Within PET-OMat-S (machine-learned potential), MnPt4Ni3 (space group P4mm) (remark: without LO-TO splitting) is found to have a top optical phonon of 231 cm⁻¹. Within DFT-PBE, CuPt-ordered In2PAs (under biaxial strain of -2% in the (0001) plane) (remark: without LO-TO splitting) is found to have a top optical phonon of 295 cm⁻¹.